formula	symmetry	method	result
Sr2Mg2Zn15	R-3m	r²SCAN	density of electronic states at ε_F 0.37 per eV per atom
W2O2(PO4)(P2O7)	P-1	r²SCAN+U	effective DOS N_v (T = 300 K) 2.9e+20 cm^-3; VB1–VB2 splitting in the spin channel of the VBM 0.04 eV; absolute energy difference between the majority- and minority-spin VBMs 2.11 eV
Mo2IrB2	P4/mbm	r²SCAN	mean Mo Bader volume 12.2 Å3; mean Ir Bader volume 16.3 Å3; mean B Bader volume 7.8 Å3
Mg3CoPt12	P4/mmm	r²SCAN	density of electronic states at ε_F 0.79 per eV per atom
Co2MnSi	P4/mmm	r²SCAN	single-crystal elastic constant C11 421 GPa; single-crystal elastic constant C12 93.1 GPa; single-crystal elastic constant C13 184 GPa; single-crystal elastic constant C33 321 GPa; single-crystal elastic constant C44 178 GPa; single-crystal elastic constant C66 88.9 GPa
Rb2KPuBr6	P2_1/c	r²SCAN+rVV10	ΔE_hull 27 meV atom⁻¹; cohesive energy 3.51 eV per atom; ρ 4.15 g/cm3; formation energy per atom including spin-orbit coupling -1.977 eV per atom
Co4InO8	C2/m	r²SCAN+U	single-crystal elastic constant C46 -1.6 GPa
gadolinium tetraboride (GdB4)	P4/mbm	r²SCAN	interband ε_2 averaged over 800–2500 nm 28
C13H8Br2INO	P-1	r²SCAN+rVV10	energy separation between the two highest valence bands 0.01 eV
Y3Fe8Ni	R-3m	r²SCAN	per-atom electron population of the occupied Y(4d) states 2.4; barycentre of the filled part of the Y 4d band referenced to the Fermi energy -2.15 eV; per-atom electron population of the occupied Fe(3d) states 6.7; barycentre of the filled part of the Fe 3d band referenced to the Fermi energy -2.47 eV; per-atom electron population of the occupied Ni(3d) states 8.8; barycentre of the filled part of the Ni 3d band referenced to the Fermi energy -2.35 eV
Ti3Ir2Ge3	P-62m	r²SCAN	interband part of Im ε(ω) at a photon energy of 3 eV 22; interband part of Im ε(ω) at a photon energy of 5 eV 12
HfZr2InC	P4/mmm	r²SCAN	EFG V_zz (C) -0.06 ×10²¹ V/m²; EFG asymmetry parameter η at the C site 0.00